First-principles data

crystal, case, theory, remark, result
amorphous gallium-zinc oxide (2:1 Ga:Zn), "O atom (bonded to 2 Ga and 1 Zn; 2.77 Å from the defect) at an O vacancy holding one H (charge +1; as H on metal; the missing O was bonded to 3 Ga; nearest metals Ga at 1.8 Å, Ga at 1.9 Å, Ga at 2.9 Å, Ga at 3.5 Å and Zn at 3.5 Å)", LAK on r2SCAN geometries, such values missed their lab check; a learned potential made the glass, quadrupole coupling C_Q of ¹⁷O 4.51 MHz
amorphous In-Ga oxide (In:Ga = 1:2), "O atom (of a hydroxyl; neighbours Ga at 2.02 Å (which has 6 O), In at 2.26 Å (5 O), In at 2.35 Å (7 O); H at 0.994 Å; 0.99 Å from the defect) at interstitial H (charge -1; as a hydroxyl; nearest metals Ga at 2.3 Å, Ga at 2.5 Å, In at 2.5 Å, Ga at 2.9 Å and In at 3.0 Å)", r2SCAN, "such values missed their lab check; a learned potential made the glass; metals trap two of the electrons, and in HSE06 such forms are almost never as stable as charge +1; includes a lasting rearrangement of the glass", quadrupole coupling C_Q of ¹⁷O -4.13 MHz; field-gradient asymmetry η 0.63